Simulation summary

## SnGeS₂Se₂ (Cm)
r2SCAN+SOC results
remark: doubtful: differences from other cells or methods may come from unequal k-meshes, smearings or other settings
directional harmonic mean hole mass ⟨1/m_h*⟩⁻¹: 0.542 mₑ

## MgY₂Zn₃Cd (Cm)
DFT-PBEsol results
bulk modulus: 68 GPa

## Ca3SnF2 (Cmcm), Cd substituting for Ca (4-fold site), 1 in 12
DFT-r2SCAN results
lattice parameter a: 9.083 Å
cell length b: 11.78 Å
c-axis lattice parameter: 5.217 Å
average distance from the dopant site to its 4 nearest neighbors: 2.996 Å
per-atom volume change ΔV/V_0: 1.779 %

## (100) Ga₃Al₂As₂Sb₃ surface (I4̄m2), film thickness 6.3 Å
MACE-MPA-0 (machine-learned potential) results
remark: doubtful: the cells may differ in a second way, such as a distortion that only some of them made, so their differences needn't come from the stated change
surface energy: 0.48 J m-2

## Sr₄BiTe₃ (Pm3̄m), neutral Bi antisite on the Sr site (Bi_Sr) (next to 6 Te), periodic cell with 32 atoms
DFT-r2SCAN results
electronic density of states near the Fermi level (within about 0.4 eV): 0.473 states/eV per atom

## (110) Sr₃BeN₂O surface (P4/mmm), film thickness 10.6 Å
DFT-PBEsol results
surface energy: 0.58 J m-2

## (101) V₃B₂ surface (P4/mbm), film thickness 5.3 Å
DFT-HSE06 results
remark: doubtful: it includes the strain energy of another functional's geometry
surface energy: 4.25 J m-2

## (110) Tl₅BiTe₄ surface (C2/m), film thickness 8.8 Å
HISS results
computed direct band gap: 1.584 eV

## (112̄0) Ti₂GeN surface (R3̄m), film thickness 6.0 Å
DFT-HSE06 results
work function: 3.67 eV

## Mg₂FeCu₇In₂ (P2₁), pair arrangement: intermediate
HSE12s results
remark: doubtful: it includes the strain energy of another functional's geometry
pairwise interaction energy ΔE_int (positive = repulsive): -0.409 eV

## InGeTe (R-3m), sheet, 2 layers
r2SCAN+D3(BJ) results
E_vac − E_CBM: 4.96 eV

## Zn6S2Se3Te (P-4m2)
DFT-HSE06 results
computed maximum gap around the Fermi energy: 2.034 eV
computed HOMO-LUMO gap: 2.034 eV

## Zr₂TaTe₆ (C2/m), 2D slab, 2-layer
MS1 results
electronic density of states near the Fermi level (within about 0.2 eV): 0.448 states/eV per atom

## TiVC (I4̄m2)
rMS-RPBEl results
electronic density of states near the Fermi level (within about 0.2 eV): 0.550 states/eV per atom

## YHBrI (P6₃mc), 2D slab, 3-layer
r2SCAN+rVV10 results
remark: doubtful
E_vac − E_CBM: 2.56 eV

## Al₅P₂As₂Sb (Cm), substitutional Sn impurity at the Al site (Sn_Al) (next to 1 As and 3 P), 1 out of 15
DFT-PBEsol results
remark: doubtful
net spin magnetization integrated over the cell: 0.251 Bohr magnetons
largest single-site spin moment (m_max): 0.044 Bohr magnetons

## Ti2FePtSb2 (I-42d), (110) surface, 4.3 Å film
DFT-HSE06 results
E_vac − E_CBM: 3.72 eV

## Al₂NP (R3m), neutral Al vacancy (V_Al) (4-fold site), periodic cell with 52 atoms
HSE06+D3(BJ) results
remark: doubtful: a hybrid seldom loses a moment, so this one has probably kept a false state from its start
computed maximum gap around the Fermi energy: 0.407 eV
computed HOMO-LUMO gap: 0.000 eV
net spin magnetization integrated over the cell: 0.015 Bohr magnetons
largest single-site spin moment (m_max): 0.003 Bohr magnetons

## Ga₆P₄SbAs (C222), neutral As antisite on the Ga site (As_Ga) (next to 4 P), 48-atom cell, chemical potentials of the pure elements
DFT-HSE06 results
E_form: 2.74 eV

## HfZrTi₂S₈ (C2/m)
rVV10 results
remark: without LO-TO splitting
top zone-centre optical mode: 339 1/cm

## YHfSb, thin (100)-oriented layer, thickness: approx. 8 Å, indexing: ordered cell, substitution: Lu for outermost Y
DFT-HSE06 results
work function: 3.90 eV

## (100) Co₂ZrGe₂ surface (I4/mmm), film thickness 7.5 Å
r2SCAN-L results
remark: doubtful: it includes the strain energy of another functional's geometry
surface energy: 2.07 J m-2

## Co₂Pt₃Cu (P4/mmm)
PBEsol+SOC results
total magnetic moment per atom: 0.79 μ_B/atom

## β-ytterbium borate, neutral B vacancy (V_B), periodic cell with 40 atoms
r2SCAN+SOC results
remark: 4f levels left out; 4f moments left out
net spin magnetization integrated over the cell: 2.999 Bohr magnetons
largest single-site spin moment (m_max): 0.742 Bohr magnetons
maximum absolute local orbital moment: 0.002 Bohr magnetons